Simulation summary

Al8SbAs7 [No. 216], hydrogen atom occupying an arsenic lattice site (H(As)), ordered alloy, 24g Wyckoff site, 4-fold Al coordination, average bond length 2.47 Å
functional: r2SCAN
nearest-neighbor H-Al distance (charge state +2): 1.84 Å
H dopant offset from the lattice site at q = +2: 1.13 Å
nearest-neighbor H-Al distance (charge state 0): 1.89 Å
H dopant offset from the lattice site at q = 0: 1.33 Å
nearest-neighbor H-Al distance (charge state -1): 1.62 Å
H dopant offset from the lattice site at q = -1: 1.23 Å